SrPt2Hg3 (P6/mmm)
functional: HSE06
density of states within about 0.2 eV of the Fermi level: 0.355 states/eV per atom
shear modulus (Hill average): 28.31 GPa
Young's modulus (Hill average): 76.53 GPa
elastic constant C11: 102.6 GPa
elastic constant C12: 59.03 GPa
elastic constant C13: 81.09 GPa